{"compound": "ZrGeSi4N8", "space_group": "Pm, monoclinic", "method": "MACE-MPA-0+D3(BJ) (machine-learned potential)", "maximum zone-centre vibrational frequency of the computational cell [1/cm]": 947.1}
{"compound": "SrPbHfRuO6", "space_group": "Pmmm, orthorhombic", "method": "MACE-MPA-0 (machine-learned potential)", "maximum zone-centre vibrational frequency of the computational cell [1/cm]": 760.3}
{"compound": "Zr2As3PS12", "space_group": "Pm, monoclinic", "method": "r2SCAN", "maximum zone-centre vibrational frequency of the computational cell [1/cm]": 627.1, "mixing enthalpy with respect to P42/m ZrP2S6 and P42/m ZrAs2S6 [meV atom⁻¹]": 0.719}
{"compound": "RbAlF4", "space_group": "P4/mbm", "method": "PET-MAD-S 1.6 (machine-learned potential)", "maximum zone-centre vibrational frequency of the computational cell [1/cm]": 675.8}